Task: estimate the DFT-LDA result for the perovskite compound PbTiO3 ((111) film at 0% biaxial strain, space group Cm, pseudocubic axes a ≤ b ≤ c) (remark: the same calculation in PBEsol on the r2SCAN+rVV10 structure missed its lab check).
Answer: ε∞,aa 7.77, ε∞ (E ∥ b) 7.77 and optical permittivity ε∞ along c 7.37

Task: estimate the ωB97M-V/SMD//B3LYP-D4 result for the splitting of the silicon model compound Si(SiH3)F2-SiH3 at the Si-Si bond by the HF2⁻ anion in water (associative attack at 1 molar etchant, with 4 more water molecules included explicitly) (remark: this method missed its lab check; in ωB97M-V/SMD it lies below a neighboring minimum, so is no barrier from that side).
Answer: ΔG(TS4) vs. separated reactants (2 H transfers, 25 °C) 19.8 kJ/mol

Q: What does DD-RSH-CAM give for a nickel atom occupying a germanium lattice site in cristobalite-like germanium diselenide [I-42d]?
A: The Ni–Se nearest-neighbour bond length for charge +1 is 2.47 angstrom, the distance of the Ni atom from the lattice site, charge +1 is 0.72 angstrom, the Ni–Se nearest-neighbour bond length for charge -1 is 2.40 angstrom, the distance of the Ni atom from the lattice site, charge -1 is 0.47 angstrom, the Ni–Se nearest-neighbour bond length for charge -2 is 2.44 angstrom and the distance of the Ni atom from the lattice site, charge -2 is 0.16 angstrom.

Task: estimate the HSE06 ΔSCF on r2SCAN+rVV10 geometries result for a C atom (in CHO2; bonded to H and 2 O) of reacted HCOOH (split into CHO2 (on La) and H (on O)) on hydroxylated hexagonal La2O3(0001) (10.0 OH/nm²) (adsorbate coverage of 0.83 per nm²) (remark: not checked against measurements; one of several forms of this termination; the surface is metastable, as it has a lower form; other products may be lower; a little less sure, as it converged slowly).
Answer: C 1s XPS chemical shift with respect to C bound to H and 2 O in gas-phase HCOOH -3.75 eV